reaction Ru(tmm)(CO)3* → Ru(tmm)(CO)2* + CO* on Ru(10-15) precovered with 11.8 H per nm², 1.69 nm² cell, tmm: trimethylenemethane by rev-vdW-DF2 (remark: this method missed its lab check on clean surfaces' barriers; a ligand is bound by another atom than usual) -> activation barrier from the adsorbed reactant 0.03 eV
the reaction Mo((CH3)3CN)2Cl2* → Mo(CH3C(CH2)(CH3)N)((CH3)3CN)Cl2* + H* on Mo(110) precovered with 9.1 CO per nm², 1.75 nm² cell by r²SCAN+rVV10//rev-vdW-DF2 (remark: the same calculation in rev-vdW-DF2 missed its lab check on clean surfaces' barriers; the surface itself rearranges; the layer rearranges into a higher form than its reference, and a lower one may exist; it may split as it lands; a ligand has nearly left the adsorbed molecule) -> activation barrier from the adsorbed reactant 0.93 eV
the reaction NiCp(NO)* → Ni(cyclo[CCHCHCHCH])(NO)* + H* on Ni/Si-terminated NiSi(111) precovered with 2.6 H per nm², 1.16 nm² cell by rev-vdW-DF2 (remark: this method missed its lab check on clean surfaces' barriers; the layer rearranges into a higher form than its reference, and a lower one may exist) -> activation barrier from the adsorbed reactant 1.57 eV, energy of the transition state relative to the gas-phase reactant -0.71 eV, energy of the transition state less that on the clean surface, both relative to the gas 0.40 eV
cyclo[C(O)CHCH$_2$CHCHCHCHCH]_ads → cyclo[CCHCH$_2$CHCHCHCHCH]_ads + O_ads at the rhodium (100) surface by RPBE//rev-vdW-DF2 -> activation barrier from the adsorbed reactant 1.38 eV
reaction Ir(CH2CHCHCH2)(Cp)* → Ir(CH2CHCHCH2)* + (Cp)* on Ir(111) precovered with 5.6 NH per nm², slab cell with a surface area of 1.61 nm² by r²SCAN+rVV10//rev-vdW-DF2 (remark: the same calculation in rev-vdW-DF2 missed its lab check on clean surfaces' barriers; the layer rearranges into a lower form than its reference; the layer has a lower arrangement that the search missed; counts from the reactant's rearranged layer; the top may be too high, as its layer is in a higher form than the reactant's; the search may have missed a lower arrangement of the layer; DFT didn't follow the whole path) -> activation barrier from the adsorbed reactant 2.34 eV